Relaxed structures from a DFT study of an O vacancy near the interface of SiO2 on Si(001) (model 3)

They can include metastable forms and reference structures, such as a clean host or a free molecule. Learned potentials proposed many of the starting structures, and made any amorphous part.

A periodic cell (H6O68Si133, charge +2), relaxed in r2SCAN:
207
Lattice="10.8886 0 0 0 10.8886 0 0.5359 0.1607 30.0152" pbc="T T T"
O 2.831 8.201 0.143
O 8.348 2.708 0.238
Si 4.422 4.097 0.634
Si 1.681 7.106 0.595
Si 3.954 9.32 0.615
Si 1.312 1.286 0.707
Si 9.154 9.097 0.732
Si 7.279 1.568 0.77
Si 9.467 3.779 0.812
Si 7.466 7.378 0.754
Si 2.841 5.415 1.844
Si 5.596 8.212 1.937
Si 2.855 0.04 1.966
Si 8.343 5.522 1.954
Si 0.106 8.211 1.963
Si 5.694 2.764 2.06
Si 8.324 10.845 2.095
Si 0.076 2.627 2.166
Si 4.243 1.388 3.327
Si 1.506 4.098 3.315
Si 4.235 6.772 3.252
Si 1.469 9.576 3.331
Si 6.999 4.172 3.384
Si 9.726 6.796 3.366
Si 6.855 9.572 3.4
Si 9.65 1.279 3.502
Si 2.861 8.16 4.633
Si 2.868 2.745 4.691
Si 0.172 5.44 4.732
Si 5.57 5.478 4.717
Si 8.29 8.172 4.687
Si 5.544 0.045 4.764
Si 8.303 2.746 4.754
Si 0.157 10.853 4.811
Si 1.509 1.385 6.083
Si 6.923 1.401 6.102
Si 4.217 4.106 6.067
Si 9.687 4.086 6.09
Si 1.523 6.824 6.058
Si 6.935 6.833 6.075
Si 4.18 9.527 6.054
Si 9.636 9.505 6.101
Si 8.3 5.45 7.425
Si 2.863 5.466 7.443
Si 5.558 8.194 7.432
Si 11.02 8.151 7.435
Si 2.841 10.892 7.438
Si 8.287 10.906 7.449
Si 0.14 2.724 7.461
Si 5.565 2.756 7.452
Si 4.195 1.386 8.778
Si 9.648 1.371 8.821
Si 1.501 4.093 8.799
Si 6.941 4.106 8.804
Si 4.213 6.834 8.812
Si 9.66 6.796 8.79
Si 1.469 9.534 8.791
Si 6.904 9.56 8.8
Si 8.274 8.163 10.117
Si 2.862 2.738 10.166
Si 8.282 2.74 10.188
Si 11.014 5.431 10.154
Si 5.586 5.47 10.162
Si 2.829 8.193 10.172
Si 5.535 10.939 10.153
Si 11.009 10.884 10.169
Si 1.5 1.364 11.508
Si 6.862 1.41 11.536
Si 4.23 4.113 11.521
Si 9.662 4.096 11.544
Si 1.481 6.784 11.511
Si 6.941 6.826 11.527
Si 9.61 9.509 11.481
Si 4.171 9.6 11.519
Si 10.936 8.1 12.823
Si 5.552 8.228 12.815
Si 8.204 10.856 12.8
Si 11.039 2.709 12.861
Si 2.881 5.459 12.886
Si 8.298 5.464 12.914
Si 2.825 10.936 12.945
Si 5.547 2.799 12.963
Si 9.574 1.323 14.077
Si 1.39 9.454 14.127
Si 1.544 4.054 14.222
Si 4.23 6.912 14.204
Si 6.871 9.536 14.235
Si 4.175 1.454 14.347
Si 6.947 4.167 14.336
Si 9.64 6.799 14.321
Si 10.848 10.76 15.404
Si 8.367 2.701 15.541
Si 2.756 8.191 15.533
Si 11.075 5.388 15.571
Si 5.701 5.743 15.632
Si 8.249 8.21 15.638
Si 5.587 10.97 15.61
Si 3.018 2.981 15.767
O 1.028 0.894 16.117
Si 10.091 3.667 16.81
Si 3.966 9.744 16.776
Si 7.247 1.18 16.919
Si 4.164 4.64 16.889
Si 1.724 6.559 16.899
Si 9.365 9.768 16.936
Si 6.854 7.123 17.2
Si 0.801 2.012 17.265
O 2.318 2.604 17.266
O 2.958 5.623 17.449
O 8.298 10.917 17.459
H 3.115 10.634 17.618
O 6.693 2.01 18.222
O 4.952 4.049 18.196
H 9.674 4.092 18.162
O 0.936 7.129 18.218
Si 5.35 8.618 18.186
O 9.921 8.997 18.29
O 11.211 1.194 18.585
Si 6.245 3.405 18.903
O 7.485 4.469 18.967
Si 10.525 7.667 18.998
Si 7.816 6.058 19.141
O 9.392 6.492 19.139
O 5.994 9.733 19.232
O 4.436 7.633 19.262
Si 10.92 1.149 20.162
O 5.806 3.08 20.413
O 9.326 1.031 20.501
O 11.054 8.08 20.478
O 7.303 6.372 20.734
Si 5.716 10.331 20.703
O 4.729 0.7 20.803
O 0.633 2.503 20.783
Si 4.11 7.915 20.761
O 0.734 10.697 20.774
O 3.247 2.809 21.102
Si 4.738 2.258 21.286
O 2.967 7.121 21.435
O 7.086 10.676 21.423
O 4.87 9.09 21.484
Si 10.985 9.368 21.454
O 1.613 4.808 21.571
Si 8.632 0.152 21.68
Si 1.779 3.176 21.681
O 9.425 9.637 21.797
Si 7.713 5.8 22.21
Si 2.36 5.938 22.422
O 7.026 4.42 22.645
O 5.265 2.421 22.812
O 0.914 9.055 22.806
O 8.737 0.971 23.051
O 3.68 5.316 23.104
O 1.555 2.634 23.177
O 7.701 6.899 23.398
O 1.442 6.619 23.535
Si 6.245 3.39 23.666
H 1.994 3.053 23.925
Si 0.718 7.993 24.013
O 10.053 7.658 24.201
Si 8.156 1.156 24.543
O 7.254 2.502 24.537
O 5.402 4.298 24.694
Si 4.01 5.101 24.685
Si 8.631 7.175 24.747
O 7.262 10.74 24.926
O 2.78 4.211 25.264
O 4.134 6.543 25.369
O 1.341 8.55 25.367
O 9.411 1.382 25.526
O 8.756 5.756 25.515
O 8.017 8.328 25.692
O 5.499 8.799 25.739
H 2.842 10.536 25.823
Si 6.94 9.522 25.956
O 0.81 2.697 26.148
Si 4.606 7.643 26.467
Si 2.178 9.401 26.471
Si 2.089 3.573 26.599
Si 10.223 2.21 26.652
O 9.391 3.567 26.982
Si 9.017 5.145 27.005
O 3.298 8.373 27.074
O 3.187 2.619 27.287
O 5.344 4.154 27.424
O 6.982 10.166 27.44
O 1.7 4.788 27.576
O 5.471 6.831 27.574
O 1.161 9.949 27.599
O 5.426 1.44 27.727
O 10.242 6.004 27.654
O 7.662 5.341 27.849
O 10.427 1.182 27.887
Si 4.62 2.813 28.006
Si 6.08 5.43 28.13
Si 6.187 0.223 28.496
Si 0.628 5.52 28.543
Si 11.063 10.751 28.6
O 9.933 9.73 29.168
O 1.406 6.729 29.276
H 7.711 7.312 29.334
O 5.117 10.185 29.285
O 7.244 0.918 29.489
O 4.434 3.104 29.589
O 10.941 4.438 29.586
H 2.351 2.355 29.686
O 5.816 5.332 29.729
O 0.961 0.312 29.933

A periodic cell (H6O68Si133, charge +2), relaxed in r2SCAN:
207
Lattice="10.8886 0 0 0 10.8886 0 0.5359 0.1607 30.0152" pbc="T T T"
O 2.828 8.204 0.131
O 8.343 2.714 0.226
Si 4.417 4.1 0.644
Si 1.679 7.112 0.601
Si 3.948 9.322 0.621
Si 1.313 1.295 0.718
Si 9.151 9.101 0.742
Si 7.277 1.577 0.779
Si 9.461 3.784 0.811
Si 7.463 7.386 0.759
Si 2.835 5.42 1.841
Si 8.343 5.527 1.947
Si 5.591 8.22 1.936
Si 2.853 0.044 1.966
Si 0.105 8.214 1.96
Si 5.692 2.769 2.06
Si 8.32 10.852 2.092
Si 0.067 2.636 2.164
Si 4.239 1.393 3.33
Si 1.501 4.104 3.316
Si 4.231 6.776 3.255
Si 1.465 9.581 3.336
Si 6.997 4.179 3.386
Si 9.723 6.8 3.366
Si 6.85 9.579 3.401
Si 9.646 1.283 3.507
Si 2.855 8.165 4.626
Si 2.863 2.751 4.685
Si 8.299 2.75 4.746
Si 0.167 5.445 4.728
Si 5.566 5.481 4.711
Si 8.284 8.178 4.679
Si 5.54 0.05 4.761
Si 0.153 10.86 4.806
Si 1.505 1.391 6.082
Si 6.918 1.408 6.099
Si 4.212 4.11 6.065
Si 9.681 4.09 6.088
Si 1.518 6.83 6.056
Si 6.93 6.838 6.071
Si 4.173 9.531 6.052
Si 9.63 9.51 6.098
Si 5.559 2.761 7.444
Si 2.857 5.471 7.434
Si 8.293 5.455 7.416
Si 5.553 8.199 7.422
Si 11.012 8.157 7.425
Si 2.835 10.897 7.43
Si 8.281 10.911 7.439
Si 0.135 2.729 7.452
Si 4.189 1.39 8.773
Si 9.642 1.376 8.814
Si 1.494 4.098 8.793
Si 6.934 4.111 8.798
Si 4.207 6.84 8.805
Si 9.653 6.8 8.784
Si 1.462 9.539 8.785
Si 6.898 9.566 8.793
Si 5.529 0.054 10.142
Si 11.007 5.436 10.143
Si 8.266 8.168 10.105
Si 2.854 2.742 10.155
Si 8.275 2.745 10.176
Si 5.579 5.475 10.151
Si 2.822 8.198 10.16
Si 11.002 10.89 10.159
Si 1.491 1.369 11.501
Si 6.857 1.413 11.527
Si 4.222 4.118 11.511
Si 9.655 4.1 11.535
Si 1.474 6.789 11.501
Si 6.934 6.831 11.518
Si 9.603 9.514 11.471
Si 4.163 9.606 11.51
Si 10.929 8.105 12.81
Si 5.544 8.234 12.803
Si 8.2 10.862 12.792
Si 11.03 2.714 12.852
Si 5.538 2.802 12.948
Si 2.872 5.462 12.874
Si 8.291 5.468 12.9
Si 2.817 10.94 12.935
Si 9.567 1.328 14.074
Si 1.38 9.459 14.117
Si 1.535 4.059 14.214
Si 4.22 6.919 14.192
Si 6.862 9.543 14.225
Si 4.166 1.46 14.336
Si 6.942 4.166 14.321
Si 9.634 6.801 14.307
Si 10.84 10.764 15.398
Si 8.355 2.705 15.537
Si 2.743 8.195 15.524
Si 5.581 0.092 15.601
Si 11.066 5.394 15.563
Si 5.688 5.737 15.611
Si 8.247 8.218 15.621
Si 3.007 2.983 15.758
O 1.023 0.885 16.129
Si 10.084 3.67 16.8
Si 3.957 9.752 16.759
Si 7.239 1.184 16.917
Si 4.15 4.645 16.875
Si 1.716 6.563 16.891
Si 9.354 9.774 16.927
Si 6.84 7.127 17.172
Si 0.794 2.018 17.259
O 2.312 2.609 17.265
O 2.95 5.628 17.449
O 8.288 10.92 17.464
H 3.122 10.627 17.635
O 6.686 2.008 18.237
O 4.946 4.059 18.189
H 9.672 4.092 18.158
O 0.93 7.128 18.223
Si 5.339 8.621 18.16
O 9.904 8.998 18.29
O 11.206 1.21 18.591
Si 6.23 3.406 18.894
O 7.475 4.471 18.989
Si 10.521 7.676 18.993
Si 7.821 6.054 19.088
O 9.385 6.497 19.168
O 4.406 7.642 19.243
O 5.988 9.721 19.227
Si 10.904 1.155 20.159
O 5.786 3.112 20.418
O 9.309 1.026 20.497
O 11.041 8.088 20.48
Si 4.034 7.956 20.722
Si 5.702 10.332 20.686
O 4.732 0.714 20.784
O 0.61 2.506 20.801
O 7.329 6.357 20.758
O 0.72 10.704 20.779
O 3.232 2.806 21.122
Si 4.728 2.265 21.276
O 2.923 7.133 21.415
O 7.07 10.652 21.425
O 4.82 9.105 21.463
Si 10.975 9.374 21.456
O 1.603 4.803 21.595
Si 8.614 0.151 21.676
Si 1.761 3.169 21.698
O 9.416 9.641 21.813
Si 7.412 5.866 22.25
Si 2.354 5.948 22.42
O 7.077 4.393 22.661
O 5.27 2.42 22.805
O 0.911 9.057 22.805
O 8.706 0.989 23.038
O 3.698 5.352 23.09
O 1.537 2.623 23.191
O 7.742 6.894 23.387
O 1.445 6.623 23.543
Si 6.235 3.358 23.691
H 1.968 3.04 23.945
Si 0.728 8.003 24.018
O 10.058 7.655 24.195
Si 8.166 1.146 24.549
O 7.248 2.49 24.56
O 5.412 4.33 24.663
Si 4.004 5.118 24.681
Si 8.659 7.176 24.784
O 7.277 10.727 24.924
O 2.784 4.218 25.248
O 4.142 6.557 25.359
O 1.341 8.561 25.369
O 9.432 1.382 25.505
O 8.754 5.743 25.507
O 8.017 8.324 25.695
O 5.505 8.798 25.735
H 2.845 10.54 25.83
Si 6.939 9.527 25.971
O 0.815 2.708 26.139
Si 4.61 7.648 26.475
Si 2.179 9.409 26.484
Si 10.234 2.207 26.649
Si 2.095 3.582 26.599
O 9.384 3.556 26.964
Si 9.022 5.134 27.012
O 3.299 8.374 27.072
O 3.198 2.626 27.267
O 5.351 4.156 27.409
O 6.982 10.173 27.445
O 1.708 4.801 27.566
O 10.252 6 27.628
O 5.478 6.829 27.566
O 1.158 9.95 27.601
O 5.428 1.441 27.718
O 7.664 5.342 27.838
O 10.431 1.177 27.874
Si 4.626 2.817 28.006
Si 6.082 5.427 28.135
Si 6.182 0.23 28.509
Si 0.632 5.524 28.545
Si 11.061 10.752 28.612
O 9.93 9.734 29.169
O 1.404 6.734 29.272
H 7.709 7.324 29.337
O 5.11 10.187 29.28
O 7.24 0.929 29.488
O 4.434 3.114 29.58
O 10.928 4.434 29.565
H 2.351 2.361 29.692
O 5.815 5.33 29.726
O 0.964 0.323 29.93

A periodic cell (H6O68Si133, charge +2), relaxed in r2SCAN:
207
Lattice="10.8886 0 0 0 10.8886 0 0.5359 0.1607 30.0152" pbc="T T T"
O 2.795 8.21 0.125
O 8.303 2.719 0.244
Si 4.382 4.127 0.609
Si 1.63 7.125 0.55
Si 3.925 9.333 0.565
Si 1.269 1.29 0.656
Si 7.23 1.574 0.735
Si 7.439 7.385 0.735
Si 9.123 9.117 0.698
Si 9.416 3.8 0.799
Si 2.798 5.432 1.834
Si 2.821 0.05 1.935
Si 5.566 8.221 1.914
Si 5.658 2.782 2.046
Si 8.303 5.535 1.966
Si 0.073 8.229 1.952
Si 0.047 2.633 2.138
Si 8.291 10.855 2.082
Si 4.209 6.779 3.229
Si 4.218 1.388 3.303
Si 1.479 4.098 3.296
Si 1.454 9.581 3.309
Si 6.969 4.171 3.378
Si 9.709 6.802 3.357
Si 6.834 9.57 3.382
Si 9.628 1.287 3.477
Si 2.847 8.165 4.633
Si 2.849 2.745 4.684
Si 0.158 5.441 4.73
Si 5.547 5.486 4.716
Si 8.274 8.175 4.689
Si 5.527 0.048 4.756
Si 8.287 2.748 4.756
Si 0.139 10.857 4.801
Si 1.501 1.377 6.074
Si 6.917 1.391 6.095
Si 4.209 4.099 6.057
Si 9.682 4.081 6.087
Si 1.52 6.817 6.052
Si 6.928 6.825 6.071
Si 4.178 9.522 6.051
Si 9.633 9.502 6.095
Si 8.299 5.444 7.437
Si 0.135 8.147 7.443
Si 5.559 8.187 7.446
Si 2.84 10.886 7.447
Si 0.14 2.717 7.472
Si 5.565 2.752 7.459
Si 2.863 5.459 7.454
Si 8.287 10.901 7.46
Si 4.206 1.371 8.78
Si 9.659 1.356 8.829
Si 1.515 4.076 8.806
Si 6.95 4.09 8.811
Si 4.227 6.813 8.822
Si 9.673 6.782 8.793
Si 1.481 9.52 8.8
Si 6.918 9.543 8.809
Si 8.294 8.145 10.139
Si 2.881 2.721 10.19
Si 8.296 2.726 10.211
Si 5.603 5.447 10.196
Si 11.034 5.42 10.175
Si 2.849 8.178 10.194
Si 5.551 10.924 10.173
Si 11.024 10.869 10.196
Si 1.532 1.338 11.526
Si 1.516 6.76 11.529
Si 6.973 6.802 11.547
Si 9.637 9.482 11.506
Si 4.203 9.574 11.537
Si 6.884 1.389 11.555
Si 4.259 4.074 11.554
Si 9.69 4.076 11.557
Si 8.221 10.827 12.83
Si 11.077 2.691 12.889
Si 2.921 5.437 12.922
Si 8.336 5.44 12.949
Si 10.979 8.076 12.86
Si 5.59 8.205 12.853
Si 5.577 2.756 13.021
Si 2.864 10.912 12.98
Si 9.614 1.29 14.078
Si 4.293 6.868 14.24
Si 1.458 9.416 14.158
Si 1.587 4.032 14.252
Si 6.905 9.507 14.283
Si 4.221 1.384 14.413
Si 6.988 4.141 14.368
Si 9.689 6.771 14.351
Si 10.905 10.735 15.419
Si 8.408 2.651 15.554
Si 11.121 5.36 15.622
Si 2.834 8.154 15.573
Si 5.786 5.739 15.693
Si 8.296 8.18 15.668
Si 5.596 10.869 15.724
Si 3.08 2.962 15.802
O 1.075 0.91 16.077
Si 10.122 3.629 16.827
Si 7.292 1.13 16.948
Si 4.249 4.612 16.934
Si 1.801 6.533 16.933
Si 4.032 9.588 16.959
Si 9.434 9.739 16.953
Si 0.845 1.986 17.273
O 2.358 2.59 17.276
Si 6.956 7.105 17.269
O 3.033 5.591 17.461
O 8.372 10.89 17.458
H 3.113 10.528 17.662
O 6.781 2 18.217
O 5.036 4.003 18.216
H 9.692 4.029 18.178
O 1.059 7.159 18.23
O 10.006 8.966 18.274
Si 5.436 8.493 18.454
O 0.358 1.144 18.559
Si 6.332 3.372 18.948
O 7.559 4.442 18.997
Si 10.63 7.654 19.017
O 9.551 6.433 19.058
Si 7.97 6.018 19.187
O 6.031 9.795 19.274
O 4.919 7.437 19.599
Si 10.974 1.225 20.156
O 5.874 2.979 20.423
O 9.385 1.18 20.5
O 11.123 8.123 20.479
O 0.704 2.627 20.63
O 7.587 6.399 20.727
Si 5.734 10.341 20.785
O 0.755 10.781 20.81
O 4.659 0.657 20.851
O 3.282 2.872 20.974
Si 4.846 7.521 21.248
Si 4.719 2.227 21.265
O 1.729 4.963 21.372
Si 10.979 9.431 21.428
O 7.098 10.953 21.359
Si 1.835 3.335 21.536
Si 8.659 0.249 21.622
O 3.283 7.208 21.577
O 5.187 9.076 21.643
O 9.386 9.692 21.608
Si 6.713 6.255 22.116
Si 2.454 6.046 22.33
O 6.653 4.683 22.569
O 5.161 2.457 22.807
O 0.782 9.135 22.85
O 1.541 2.832 23.039
O 8.845 0.916 23.073
O 3.591 5.207 23.136
O 1.424 6.662 23.406
O 7.443 7.028 23.367
Si 6.133 3.509 23.572
H 1.982 3.238 23.79
Si 0.597 7.947 23.931
O 9.934 7.546 24.03
O 7.297 2.645 24.287
Si 8.095 1.247 24.454
Si 8.474 7.226 24.608
Si 3.942 5.079 24.699
O 5.31 4.236 24.768
O 7.12 10.889 24.877
O 2.697 4.239 25.314
O 4.101 6.55 25.337
O 1.127 8.43 25.374
O 8.582 5.855 25.495
O 9.264 1.451 25.555
O 8.001 8.466 25.562
H 2.626 10.475 25.602
O 5.451 8.839 25.708
Si 6.883 9.608 25.854
O 0.716 2.71 26.161
Si 2.023 9.366 26.347
Si 4.536 7.687 26.405
Si 10.111 2.268 26.643
Si 1.995 3.582 26.607
O 9.314 3.651 26.971
Si 8.906 5.228 26.95
O 3.206 8.419 26.978
O 3.089 2.636 27.334
O 5.239 4.205 27.444
O 6.934 10.218 27.372
O 1.077 9.99 27.518
O 1.601 4.796 27.594
O 10.143 6.066 27.632
O 5.365 6.892 27.572
O 5.367 1.484 27.725
O 7.57 5.392 27.848
O 10.325 1.232 27.892
Si 4.541 2.846 27.998
Si 5.988 5.493 28.105
Si 6.146 0.249 28.436
Si 0.527 5.569 28.505
Si 11.001 10.787 28.533
O 9.893 9.755 29.149
O 1.328 6.768 29.255
H 7.692 7.3 29.321
O 5.092 10.199 29.252
O 7.196 0.925 29.466
O 4.393 3.116 29.601
O 10.853 4.512 29.59
H 2.319 2.385 29.67
O 5.743 5.388 29.722
O 0.93 0.324 29.872

A periodic cell (H6O68Si133, charge +1, net moment 1 μB), relaxed in r2SCAN:
207
Lattice="10.8886 0 0 0 10.8886 0 0.5359 0.1607 30.0152" pbc="T T T"
O 2.831 8.199 0.143
O 8.342 2.709 0.236
Si 4.42 4.098 0.644
Si 1.681 7.105 0.604
Si 3.952 9.319 0.621
Si 1.31 1.289 0.718
Si 9.156 9.099 0.743
Si 7.275 1.568 0.776
Si 9.459 3.778 0.82
Si 7.467 7.382 0.762
Si 2.838 5.413 1.845
Si 5.593 8.214 1.939
Si 2.854 0.039 1.968
Si 8.342 5.522 1.955
Si 0.108 8.209 1.964
Si 5.694 2.765 2.061
Si 8.32 10.847 2.095
Si 0.065 2.626 2.171
Si 4.241 1.389 3.332
Si 1.502 4.096 3.319
Si 4.234 6.77 3.258
Si 1.468 9.575 3.34
Si 6.998 4.173 3.391
Si 9.725 6.795 3.371
Si 6.853 9.573 3.405
Si 9.646 1.275 3.514
Si 2.859 8.159 4.63
Si 2.865 2.745 4.689
Si 0.17 5.439 4.731
Si 5.568 5.475 4.716
Si 8.287 8.172 4.684
Si 5.542 0.044 4.764
Si 8.302 2.745 4.753
Si 0.155 10.853 4.812
Si 1.508 1.385 6.087
Si 6.92 1.402 6.105
Si 4.214 4.104 6.071
Si 9.685 4.085 6.093
Si 1.522 6.824 6.06
Si 6.933 6.832 6.076
Si 4.177 9.526 6.056
Si 9.634 9.503 6.104
Si 5.562 2.755 7.449
Si 8.297 5.449 7.421
Si 2.861 5.465 7.44
Si 5.558 8.194 7.428
Si 11.017 8.15 7.431
Si 2.839 10.891 7.435
Si 8.285 10.906 7.445
Si 0.139 2.724 7.458
Si 4.194 1.383 8.779
Si 9.647 1.37 8.82
Si 1.499 4.092 8.8
Si 6.939 4.104 8.803
Si 4.213 6.833 8.812
Si 9.658 6.794 8.79
Si 1.467 9.532 8.791
Si 6.903 9.56 8.8
Si 8.273 8.162 10.112
Si 5.534 10.938 10.149
Si 2.861 2.737 10.161
Si 8.28 2.739 10.182
Si 11.012 5.43 10.151
Si 5.585 5.469 10.158
Si 2.828 8.192 10.167
Si 11.008 10.883 10.164
Si 1.499 1.362 11.505
Si 6.863 1.408 11.534
Si 4.229 4.112 11.519
Si 9.66 4.095 11.543
Si 1.48 6.784 11.509
Si 6.94 6.825 11.525
Si 9.609 9.507 11.479
Si 4.171 9.598 11.518
Si 10.935 8.099 12.82
Si 5.551 8.225 12.812
Si 8.203 10.855 12.796
Si 11.039 2.707 12.855
Si 2.881 5.459 12.881
Si 8.297 5.463 12.911
Si 2.825 10.934 12.941
Si 5.547 2.799 12.959
Si 9.575 1.321 14.073
Si 1.391 9.451 14.125
Si 1.544 4.052 14.216
Si 4.233 6.907 14.204
Si 6.874 9.531 14.233
Si 4.176 1.451 14.344
Si 6.946 4.167 14.336
Si 9.638 6.797 14.319
Si 10.847 10.758 15.401
Si 8.367 2.699 15.534
Si 2.757 8.188 15.53
Si 11.074 5.384 15.565
Si 5.703 5.745 15.637
Si 8.246 8.205 15.639
Si 5.587 10.965 15.607
Si 3.02 2.981 15.761
O 1.026 0.891 16.118
Si 10.089 3.665 16.807
Si 3.966 9.739 16.777
Si 7.247 1.179 16.911
Si 4.165 4.638 16.888
Si 1.722 6.556 16.893
Si 9.365 9.765 16.932
Si 6.859 7.12 17.212
Si 0.8 2.013 17.262
O 2.318 2.604 17.26
O 2.956 5.62 17.446
O 8.3 10.917 17.454
H 3.113 10.634 17.609
O 6.694 2.012 18.21
O 4.947 4.042 18.197
H 9.671 4.093 18.158
O 0.929 7.124 18.208
Si 5.354 8.619 18.188
O 9.923 8.998 18.286
O 11.215 1.201 18.586
Si 6.249 3.406 18.899
O 7.483 4.471 18.952
Si 10.52 7.661 18.994
O 9.384 6.495 19.132
Si 7.802 6.064 19.17
O 5.992 9.742 19.231
O 4.451 7.629 19.269
Si 10.928 1.153 20.164
O 5.815 3.062 20.405
O 9.335 1.04 20.506
O 11.063 8.079 20.467
O 7.271 6.374 20.731
Si 5.722 10.334 20.705
O 4.726 0.694 20.815
O 0.646 2.503 20.786
Si 4.149 7.898 20.776
O 0.739 10.696 20.77
O 3.256 2.812 21.09
Si 4.746 2.257 21.289
O 2.997 7.117 21.45
Si 10.988 9.364 21.445
O 7.093 10.692 21.415
O 4.898 9.083 21.492
O 1.625 4.815 21.56
Si 8.64 0.155 21.68
Si 1.793 3.184 21.677
O 9.426 9.635 21.777
Si 7.837 5.77 22.188
Si 2.366 5.938 22.426
O 7.004 4.445 22.636
O 5.265 2.428 22.812
O 0.91 9.054 22.801
O 8.752 0.955 23.06
O 3.673 5.301 23.116
O 1.577 2.647 23.177
O 7.69 6.893 23.387
O 1.439 6.621 23.529
Si 6.255 3.417 23.647
H 2.013 3.074 23.924
Si 0.709 7.993 24.01
O 10.048 7.667 24.208
Si 8.15 1.163 24.543
O 7.26 2.511 24.517
O 5.398 4.283 24.706
Si 4.014 5.092 24.694
Si 8.609 7.174 24.719
O 7.25 10.751 24.929
O 2.777 4.21 25.276
O 4.133 6.539 25.373
O 1.345 8.555 25.356
O 9.402 1.387 25.532
O 8.755 5.768 25.518
O 8.008 8.332 25.679
O 5.488 8.805 25.745
H 2.844 10.536 25.83
Si 6.935 9.524 25.952
O 0.806 2.695 26.154
Si 4.602 7.642 26.469
Si 2.174 9.4 26.47
Si 2.084 3.572 26.608
Si 10.216 2.215 26.656
O 9.389 3.575 26.984
Si 9.013 5.156 27.003
O 3.29 8.369 27.075
O 3.181 2.619 27.3
O 5.338 4.156 27.431
O 6.978 10.166 27.439
O 1.692 4.787 27.583
O 5.465 6.833 27.579
O 1.151 9.949 27.592
O 5.423 1.439 27.731
O 10.237 6.008 27.664
O 10.42 1.184 27.89
O 7.657 5.343 27.85
Si 4.618 2.813 28.013
Si 6.076 5.432 28.135
Si 6.185 0.221 28.499
Si 0.622 5.52 28.552
Si 11.061 10.754 28.602
O 9.936 9.734 29.177
O 1.403 6.727 29.283
H 7.714 7.317 29.342
O 5.115 10.184 29.288
O 7.241 0.918 29.491
O 4.438 3.103 29.596
O 10.938 4.435 29.594
H 2.352 2.369 29.708
O 5.812 5.334 29.733
O 0.972 0.318 29.924
